Y2V2O7 (Fd-3m), Fe substituting for V, 1 in 8 by DFT-LDA (remark: doubtful: it includes the strain energy of another functional's geometry) → energy of substitution 3.3 eV
HfTiMoSi6 (P2), Sc substituting for Ti, 1 in 4 by HSE06 hybrid DFT → energy of substitution 0.8 eV
Sr2Au4InSn3 (P-4m2), Al dopant on an In site (AlIn), 1 in 4 by r²SCAN+SOC (remark: doubtful: it includes the strain energy of another functional's geometry) → energy of substitution -0.1 eV
ScRh2Pt (P4/mmm), Hf dopant on a Sc site (HfSc), 1 in 8 by r²SCAN+SOC (remark: doubtful: it includes the strain energy of another functional's geometry) → energy of substitution -0.4 eV